First-principles data

DFT (PBEsol) predicts that monoclinic AuSn3Sb (P21/c, monoclinic) has a V/N of 26.7 Å³ per atom.